compound & space group & functional & DOS within ~0.2 eV of E$_{F}$ [states/eV per atom] & spin polarisation of the electronic states near the Fermi level [%] & G$_{VRH}$ [GPa] & E$_{Hill}$ [GPa] & elastic stiffness constant C$_{11}$ [GPa] & elastic stiffness constant C$_{12}$ [GPa] \\
\hline
CoFe$_{4}$Ni$_{2}$Pd & I4mm, tetragonal & PBEsol & 0.803 & -48.67 & 89.83 & 235.9 & 264.7 & 180.1 \\